compound; space group; system; functional; remark; result
trigonal Mg₆Pd₂Zn; No. 164; -; r2SCAN; -; energy of formation -0.35 eV per atom
cubic Co₃Ni; No. 221; -; r2SCAN+SOC; -; "density of states within about 0.2 eV of the Fermi level 0.758 states/eV per atom; largest spin moment on one atom 1.922 μB; largest orbital moment on one atom, in size 0.072 μB"
WN2; P6422; -; r2SCAN+D3(BJ); -; static permittivity 21.2
YRhC2; Amm2; -; HSE06; -; energy of formation -0.50 eV per atom
cubic MoV; No. 227; -; LDA; -; volume 13.8 Å³ per atom
Ag2CdSiSeTe3; Cm; -2.4% biaxial strain in the (100) plane; HSE06; -; "computed smallest direct gap 1.223 eV; energy relative to the unstrained cell 8.309 meV/atom; mean in-plane stress, positive in tension -1.821 GPa"
orthorhombic AlGaS₂Te; No. 36; -; rVV10; -; volume 23.6 Å³ per atom
tetragonal CdSnTe₄Zn₂; No. 82; +0.75% uniaxial deformation along [001]; vdW-DF2; -; computed smallest direct gap 1.192 eV
In3SbS3; Cm; -; r2SCAN; -; volume 31.1 Å³ per atom
tetragonal CuHf₄Sc; No. 123; -; PET-MAD-S 1.6 (machine-learned potential); -; lowest optical phonon at the zone centre (negative if imaginary) 51.85 cm⁻¹
tetragonal Al₅PSb₄; No. 82; -; vdW-DF-cx; -; hole mass (harmonic mean over directions) 0.230 m_e
monoclinic NbSi₄Ta; No. 8; -; WC; doubtful: it includes the strain energy of another functional's geometry; energy of formation -0.16 eV per atom